Calculated properties

formula & space group & system & method & remark & result \\
\hline
bulk diffusion of Mg in fcc Al & - & - & DFT-PBEsol & the same calculation in r2SCAN missed its lab check & relative energy of substitutional Mg, referenced to the most stable Mg state there 0.00 eV; relative energy of the substitutional Mg–vacancy pair on Al sites, referenced to the most stable Mg state there 0.75 eV \\
glassy Ga2O3 & - & O atom (bonded to 4 Ga at 1.92 to 2.24 Å), non-defective cell, melt-quench realization 5 & DFT-r2SCAN & such values missed their lab check; a learned potential made the glass; the sign means little, as η is near 1 & electric quadrupole coupling constant C_Q of the O-17 nucleus 2.64 MHz; EFG asymmetry parameter η 0.90 \\
gas-phase reaction Al(CH3)3 + HOSiH2OSiH2OH → Al(OSiH2OSiH2OH)(CH3)2 + CH4 & - & path: direct proton transfer from the second OH; second reactant: a molecular model of a pair of neighbouring silanols; surface modeled: silica & transition-state theory with Eckart tunneling on ωB97M-V//ωB97X-D3(BJ) & not checked against measurements; overstated, as the saddle lies below the reactants & decadic logarithm of the reaction rate constant in cm³ per molecule per second at 100 °C in the high-pressure limit -12.0; decadic logarithm of the reaction rate constant in cm³ per molecule per second at 200 °C in the high-pressure limit -12.8; decadic logarithm of the reaction rate constant in cm³ per molecule per second at 300 °C in the high-pressure limit -13.3; decadic logarithm of the reaction rate constant in cm³ per molecule per second at 400 °C in the high-pressure limit -13.6 \\
CoSi (cobalt monosilicide) & P213 & P bound to the Si vacancy & r²SCAN+rVV10 on rescaled r²SCAN geometries & not checked against measurements & base-10 logarithm of the number of vacancies per host atom needed to bind half of the phosphorus atoms at 100 °C -112.8; base-10 logarithm of the number of vacancies per host atom needed to bind half of the phosphorus atoms at 400 °C -62.5; base-10 logarithm of the number of vacancies per host atom needed to bind half of the phosphorus atoms at 800 °C -39.2 \\
amorphous InGaO_x (In/Ga = 1/2) & - & O atom (bonded to 2 In and 1 Ga; 2.47 Å from the defect) at an O vacancy (charge +2; the missing O was bonded to 2 In and 1 Ga; nearest metals In at 2.2 Å, In at 2.3 Å, Ga at 2.8 Å, Ga at 3.3 Å and Ga at 3.5 Å) & HSE06 on r²SCAN geometries & such values missed their lab check; a learned potential made the glass; includes a lasting rearrangement of the glass & electric quadrupole coupling constant C_Q of the O-17 nucleus 6.78 MHz \\
Si• dangling bond, back-bonded to O, O and Ge, near the SiO2/Ge(001) interface & - & 1.1 Å into the amorphous SiO2 from interface 2, total charge 0, reaction: Si• + HCl → Si-Cl + H & r²SCAN+rVV10 & one path at one site in one model; the products have a lower arrangement; not checked against measurements & reverse activation energy 0.20 eV; energy of reaction (final minus initial state) 0.08 eV \\
GaAlAs2 (P-4m2) with Te on 6.25% of the As sites (1.4×10²¹ cm⁻³) & - & ordered alloy, periodic array of neutral dopants, at the undoped r2SCAN lattice, no spin-orbit coupling & DFT-r2SCAN & the same calculation in HSE06 missed its lab check; the sampled k-points may miss some valleys & EF − EV 2.017 eV; doping-induced increase in optical bandgap 0.521 eV; optical effective mass of the conduction electrons 0.370 m0; plasma energy Ep without background dielectric screening 2.26 eV \\
α-aluminum(III) oxide & R-3c & C dopant on an O site next to a Si dopant on an Al site, charge +1, spin 1, about C1 symmetry, nucleus: Al with 5 O at 1.84 to 1.98 Å and 1 C at 2.00 Å, 2.0 Å from the atom with the most spin & DFT-HSE06 & the isotropic part lacks core polarization & aluminum-27 A-tensor principal value closest to zero 15.7 MHz; principal ²⁷Al hyperfine coupling of second-largest magnitude 16.2 MHz; ²⁷Al principal hyperfine constant Aii (largest in magnitude) 31.3 MHz \\
reaction Ti(N(CH3)2)3(Cp)* → Ti(N(CH3)2)2(Cp)* + N(CH3)2* on Si-terminated C54-TiSi2(111) precovered with 7.7 CH3 per nm² & - & cell cross-section 1.82 nm^2 & r²SCAN+rVV10//rev-vdW-DF2 & the same calculation in rev-vdW-DF2 missed its lab check on clean surfaces' barriers; the surface itself rearranges; an adsorbed state may be short-lived; the barrier may be too high, as the path starts above the reactants' lowest state; the layer rearranges into a higher form than its reference, and a lower one may exist & intrinsic activation energy of the surface step, from the adsorbed reactant 2.08 eV \\
α-cristobalite SiO2(101) slab with single (Q3) silanols at a coverage of 4.9 nm⁻² & - & surface O atom (bonded to Si, and to In of the adsorbate; 0.4 Å below the adsorbate-free surface's top heavy atom) beside the adsorbed product of the step O-InCl2* + Sb(SiMe3)3 → O-InCl(Sb(SiMe3)2)* + SiMe3Cl (earlier: InCl3 monomer binds at O-H and loses Cl as HCl), adsorbed at an areal density of 0.61/nm² & r²SCAN ΔSCF on r²SCAN+rVV10 geometries & its lab check passed, but had no case like this; the product may have lower forms & O 1s BE shift from the substrate line (initial-state part only) -1.05 eV \\
a-Al2O3/a-InGaZnO4 stack & - & added F atom (bonded to 1 Al at 1.81 Å and 1 Ga at 1.91 Å with an angle of 120°; 0.9 Å into the amorphous Al2O3 from the interface) at an O vacancy with added F (charge +1; 0.9 Å into the amorphous Al2O3 from the interface) in a stack & HSE06 ΔSCF & atoms' shifts narrowly missed their lab check; one small model of the interface; includes a wider rearrangement of the stack; atoms move off their sites & core-level F 1s binding energy (on a scale that puts the mean O 1s line of the amorphous Al2O3 at 531 eV, calibrated to one measured line of each element) 686.63 eV \\
amorphous mixed oxide of indium, gallium and zinc in the atomic proportions 3:1:1 & - & Zn atom (bonded to 6 O; 3.75 Å from the defect) at interstitial H (charge -1; as H on metal; nearest metals Zn at 1.7 Å, In at 1.8 Å, Zn at 2.8 Å, Ga at 3.1 Å and In at 3.2 Å) & HSE06 on r²SCAN geometries & such values missed their lab check; a learned potential made the glass; usually not the lowest form at this charge & QCC C_Q for Zn-67 -16.0 MHz \\
zinc-blende InP & F-43m & C on P's site next to Sn on In's site, charge 0, C3v symmetry, local vibrational mode: the 2nd highest of 2, 2-fold degenerate & DFT-r2SCAN & - & fraction of the mode's kinetic energy localized on the defect's C atom 0.95 \\
gaseous La(NH2)(NEtMe)2 & - & name: amidobis(ethylmethylamido)lanthanum & r²SCAN-D4//ωB97X-D3(BJ) & not checked against measurements & vertical ionization potential 6.42 eV; adiabatic ionization energy (AIE) 6.27 eV; vertical EA 0.30 eV; adiabatic electron affinity (AEA) 0.40 eV; VDE of the anion 0.50 eV \\
NiSi2 & Fm-3m & Ru on Ni's site, rich limits set by the pure elements or spontaneous vacancies, ignoring other compounds & optB86b-vdW on r²SCAN geometries & not checked against measurements & solution energy of Ru under Ni-rich conditions, relative to bulk Ru -0.39 eV; solution energy of Ru under Si-rich conditions, relative to bulk Ru -1.38 eV \\
quartz-type germanium(IV) oxide & - & Si dopant on a Ge site next to an Y dopant on a Ge site, charge -1, C1 symmetry, local vibrational mode: the 2nd highest of 7, in a phonon gap & HSE06 at r²SCAN's lattice & its lab check passed, but had no case like this; the structure may be metastable in r2SCAN & ν_harm 696 cm⁻¹ \\